Calculated properties

r2SCAN predicts that rhombohedral PbZnTe2 (R3m, rhombohedral) has a directionally averaged hole effective mass (harmonic mean) of 0.416 m0.

PW91 gives Au8O3S (P-42m) (-1.6% biaxial strain in the (001) plane) a directionally averaged hole effective mass (harmonic mean) of 0.264 m0.

r2SCAN predicts that monoclinic Ge3Sc2Se3Te3 (C2/m, monoclinic) (remark: doubtful) has a directionally averaged hole effective mass (harmonic mean) of 0.339 m0.

PBEsol predicts that monoclinic ordered Hf0.25Ti0.75O2 (C2/m, monoclinic) (+2% biaxial strain in (100), no Poisson relaxation) has a directionally averaged hole effective mass (harmonic mean) of 2.684 m0, an energy relative to the unstrained structure of 13.63 meV atom⁻¹ and an average of the two in-plane principal stresses (tension taken as positive) of 10.15 GPa.

revPBE predicts that tetragonal K2TaNbO6 (P4mm, tetragonal) (+2% (001) biaxial strain) (remark: doubtful) has a directionally averaged hole effective mass (harmonic mean) of 1.585 m0.

PBE predicts that GeSi3 (P3m1) has a directionally averaged hole effective mass (harmonic mean) of 0.195 m0.

PBEsol gives monoclinic CdMnSSe (Cm, monoclinic) a directionally averaged hole effective mass (harmonic mean) of 1.122 m0 and a largest local spin magnetic moment μ_spin of 4.100 Bohr magnetons.

PBE predicts that monoclinic YScAlN3 (C2/m, monoclinic) (pressurized to 6 GPa) has a directionally averaged hole effective mass (harmonic mean) of 0.409 m0.

PBEsol predicts that Cd2Bi2S4IBr (Cm) (+1.2% biaxial strain in the (001) plane) has a directionally averaged hole effective mass (harmonic mean) of 1.087 m0, an energy relative to the unstrained structure of 1.381 meV atom⁻¹ and an average of the two in-plane principal stresses (tension taken as positive) of 0.798 GPa.

vdW-DF-cx gives rhombohedral Pb2HfZrO6 (R3m, rhombohedral) (+1.2% (11-20) biaxial strain) (remark: doubtful) a directionally averaged hole effective mass (harmonic mean) of 1.019 m0.

r2SCAN predicts that monoclinic ordered CaBr1.5Cl0.5 (Pm, monoclinic) (+2.4% [001] uniaxial strain, lateral dimensions fixed) has a directionally averaged hole effective mass (harmonic mean) of 1.695 m0, an energy relative to the unstrained structure of 1.705 meV atom⁻¹ and a longitudinal stress in uniaxial tension (+) or compression (−) of 0.846 GPa.

Measurements on unstrained Si (Fd-3m) find a hole mass of 0.49 m_e (300 K). SCC-DFTB (tight binding) gives open-framework Si (Si24) (Cmcm) (-3.6% uniaxial strain along [010], other dimensions held) a directionally averaged hole effective mass (harmonic mean) of 0.388 m0, an energy relative to the unstrained structure of 18.75 meV atom⁻¹ and a longitudinal stress in uniaxial tension (+) or compression (−) of -7.763 GPa.

RPBE predicts that tetragonal LaYSc2O6 (P4/mmm, tetragonal) (remark: doubtful) has a directionally averaged hole effective mass (harmonic mean) of 0.728 m0.

PW91 gives monoclinic LaYO3 (P21/m, monoclinic) (remark: doubtful) a directionally averaged hole effective mass (harmonic mean) of 4.707 m0.

LDA predicts that monoclinic Ge8SSe4Te3 (Pm, monoclinic) (+1.5% strain applied along the [010] axis) has a directionally averaged hole effective mass (harmonic mean) of 0.357 m0.

PBE+D3(BJ) gives trigonal ordered AlAs0.5Sb0.5 (P3m1, trigonal) a directionally averaged hole effective mass (harmonic mean) of 0.258 m0.

r2SCAN gives monoclinic MgCd2ZnTe4 (Cm, monoclinic) a directionally averaged hole effective mass (harmonic mean) of 0.281 m0.

Experiment gives unstrained CuCl (F-43m) a hole mass of 2 m_e (from emission band temperature shift, exciton-electron collision emission). PBE predicts that beta-CuCl (+1.6% [1-100] uniaxial strain, lateral dimensions fixed) has a directionally averaged hole effective mass (harmonic mean) of 0.893 m0, an energy relative to the unstrained structure of 0.962 meV atom⁻¹ and a longitudinal stress in uniaxial tension (+) or compression (−) of 0.966 GPa.

r²SCAN+rVV10 predicts that CsSnBrI2 perovskite (P4/mmm, tetragonal) has a directionally averaged hole effective mass (harmonic mean) of 0.046 m0.

PBEsol gives a nanosheet of Sb2S3 (remark: doubtful: the k-points may have missed a band edge, or a crossing of bands) a directionally averaged hole effective mass (harmonic mean) of 2.204 m0.

PBE+D3(BJ) predicts that BeBi2TiO6 (P4mm) has a directionally averaged hole effective mass (harmonic mean) of 0.593 m0.

PBEsol predicts that monoclinic Ga5InP4As2 (Cm, monoclinic) has a directionally averaged hole effective mass (harmonic mean) of 0.162 m0.

PBE gives tetragonal MgZn2Te3 (P-4m2, tetragonal) ([100], [001] shear strain component = +6.75%) a directionally averaged hole effective mass (harmonic mean) of 0.281 m0.

AM05 predicts that tetragonal YPaO4 (I41/amd, tetragonal) (+4.5% (001) biaxial strain) has a directionally averaged hole effective mass (harmonic mean) of 1.108 m0.

PBE predicts that tetragonal BaPbZr2O6 (I-42m, tetragonal) (remark: doubtful) has a directionally averaged hole effective mass (harmonic mean) of 1.323 m0.

PBE predicts that tetragonal ordered Hf0.5Zr0.5O2 (P-4m2, tetragonal) (+0.8% (001) biaxial strain) (remark: doubtful) has a directionally averaged hole effective mass (harmonic mean) of 1.496 m0.

PBE+D3+SOC gives monoclinic Mg2CdZnTe4 (Pm, monoclinic) a directionally averaged hole effective mass (harmonic mean) of 0.283 m0.

PBE gives rhombohedral Tl3AsS3 (R3m, rhombohedral) (pressurized to 1.5 GPa) a directionally averaged hole effective mass (harmonic mean) of 0.434 m0.

PBE+D3 gives InGa3Al2N6 (P3m1) a directionally averaged hole effective mass (harmonic mean) of 0.703 m0.

MS2 predicts that K3NaSe2O6 (P-3) has a directionally averaged hole effective mass (harmonic mean) of 2.321 m0.

GFN1-xTB (tight binding) predicts that orthorhombic AlB3N4 (Imm2, orthorhombic) (pressurized to 4.5 GPa) (remark: doubtful) has a directionally averaged hole effective mass (harmonic mean) of 1.333 m0.

WC gives SrZrO3 (R3m) a directionally averaged hole effective mass (harmonic mean) of 1.302 m0.